DFT (r2SCAN) run on Cu (fcc) sigma-9 (221)[11̄0] symmetric tilt boundary containing Sc, substitutional at a Cu site 0.5 Å from the GB plane, one solute per 0.77 nm² (remark: this method missed its lab check) finished: segregation energy from a substitutional site in bulk Cu (negative if bound) = 0.08 eV